Computed values

- a-InGaZnO<sub>4</sub> (low density, 5.24 g/cc), O atom (of a hydroxyl; neighbours Zn at 1.95 Å (which has 4 O), Zn at 2.07 Å (4 O), In at 2.35 Å (6 O); H at 0.969 Å; 0.97 Å from the defect) at interstitial H (charge +1; as a hydroxyl; nearest metals Zn at 2.4 Å, Zn at 2.5 Å, In at 2.7 Å, Ga at 3.5 Å and In at 3.6 Å): r2SCAN with half a core hole (remark: such values missed their lab check; a learned potential made the glass) E<sub>onset</sub>(with defect) − E<sub>onset</sub>(without defect) for the same atom's O K-edge absorption 2.65 eV, O K-edge absorption centroid shift relative to the same atom without the defect 1.26 eV